Compound; Space group; Case; Theory; Result
In4SSeTe4; Pm, no. 6; on the lattice of Sb4SSeTe4; BEEF-vdW; near-Fermi-level density of states (DOS, window half-width ≈ 0.2 eV) 0.139 states/eV per atom
Nb2N (diniobium nitride); P63/mmc, no. 194; -; r²SCAN; "near-Fermi-level density of states (DOS, window half-width ≈ 0.2 eV) 0.520 states/eV per atom; orientationally averaged unscreened plasma frequency 4.450 eV; ω_p (basal plane) 5.036 eV; bare c-axis plasma frequency ω_p,c 2.945 eV; product of resistivity and electron mean free path, averaged over directions 11.31 10⁻¹⁶ Ω m²; product of resistivity and electron mean free path in the ab plane 8.863 10⁻¹⁶ Ω m²"
CN2TiV2; P3m1, no. 156; -; GGA-PBEsol; "near-Fermi-level density of states (DOS, window half-width ≈ 0.2 eV) 0.692 states/eV per atom; near-E_F spin polarization -1.14 %; VRH shear modulus G 187.2 GPa; Hill Young's modulus E_H 466.3 GPa; c11 554.5 GPa; c12 180.8 GPa"
Au2LaSn2; I4/mmm, no. 139; on the lattice of LaAu2Ge2; HSE; near-Fermi-level density of states (DOS, window half-width ≈ 0.2 eV) 0.207 states/eV per atom